Sr₂CdCu intermetallic (space group R3m, rhombohedral) by DFT (r2SCAN) => electron-phonon resistivity at 300 K 17.3 micro-ohm cm
Pd₂Pt₂Al intermetallic (space group C2/m, monoclinic) by DFT (r2SCAN) => ΔH_f -0.52 eV/atom
BaSrMg₄ intermetallic (space group Imm2, orthorhombic) by DFT-PBEsol => electron-phonon resistivity at 300 K 42.7 micro-ohm cm
rock-salt InTe by SevenNet-l3i5 (machine-learned potential) (remark: without LO-TO splitting) => highest phonon wavenumber at q = 0 (without LO–TO splitting) 87 cm⁻¹
In2HfCl2Br4 (space group C2/m) by DFT (LDA) => cell volume per atom 27.2 Å3/atom
AuCN (space group R3m, rhombohedral) by r²SCAN+D3(BJ) => cell volume per atom 18.2 Å3/atom
Ti₄Zr₄SiGe₃ (space group I4mm, tetragonal) by HISS => theoretical energy gap 0.00 eV
TaOI₃ (space group C2/m, monoclinic) by MACE-MPA-0+D3(BJ) (machine-learned potential) => cell volume per atom 31.0 Å3/atom